Simulation summary

Compound; System; Theory; Remark; Most stable charge state for EF at the valence band maximum of orthorhombic Hf0.5Zr0.5O2 [e]; Favored charge state at EF = EC of orthorhombic Hf0.5Zr0.5O2 [e]
O vacancy near the o-Hf0.5Zr0.5O2(100)/a-Al2O3 interface; 0.8 Å into the orthorhombic Hf0.5Zr0.5O2 from interface 1, at a site bonded to 1 Al + 1 Hf + 1 Zr; HSE06; "one site in one model; shallow levels aren't counted"; 2; 0.00